DFT results

H in an interstice of the coincidence-type interphase boundary between (110)-oriented tetragonal MoSi$_2$ and (0001)-oriented, N-terminated WC-type TaN, one solute atom per 0.71 nm², matched at 4:9 surface cells, rotated by 0.1°, TaN strained by 2.8% and 2.5% by RPBE (remark: the same calculation in r2SCAN missed its lab check; an idealized interface, with no sites tried inside the TaN; the fracture surfaces are metastable) -> Rice-Wang change in the work of separation per solute atom (negative if embrittling) (solute on the MoSi2 fracture surface) -0.03 eV
N impurity in the Σ5 (001) twist GB of fcc Ir, one solute atom per 0.74 nm² by GGA-PBEsol (remark: only its sign in r2SCAN was checked against measurements) -> Rice-Wang change in the work of separation per solute atom (negative if embrittling) (solute at its most stable site on either fracture surface) -2.26 eV
B interstitial at the coincidence-site-lattice interface between Al$_3$Sc(111) and Ta-terminated TaN(0001) with the WC structure, one solute atom per 0.87 nm², matched at 1:4 surface cells, rotated by 0°, TaN strained by -1.6% and -1.6% by RPBE (remark: the same calculation in r2SCAN missed its lab check; an idealized interface, with no sites tried inside the TaN; the conductor would break within itself first) -> Rice-Wang change in the work of separation per solute atom (negative if embrittling) (solute on the Al3Sc fracture surface) 0.00 eV
C at the Σ19 (116)[1-10] symmetric tilt grain boundary in bcc Mo, one solute atom per 0.61 nm² by r²SCAN (remark: only its sign was checked against measurements) -> Rice-Wang change in the work of separation per solute atom (negative if embrittling) (solute at its most stable site on either fracture surface) -0.20 eV, change in the work of separation per area (solute at its most stable site on either fracture surface) -0.05 J/m²